| compound | symmetry | case | functional | vacuum work function [eV] |
|---|---|---|---|---|
| tetragonal TaVO4 (100) | #119 | 7.7 Å thick | PBEsol | 4.41 |